First-principles data

| formula | functional | remark | thermochemical threshold Eth(0 K) [eV] |
|---|---|---|---|
| gas-phase dissociative electron attachment e⁻ + GaMe(nBu) → Ga(nBu) + CH3⁻ | r2SCAN-D4//ωB97X-D3(BJ) | not checked against measurements | 1.63 |
| process GeFCl₂(g) + e⁻ → GeCl₂(g) + F⁺(g) + 2e⁻ | PBE0-D3(BJ)//ωB97X-D3(BJ) | not checked against measurements | 20.57 |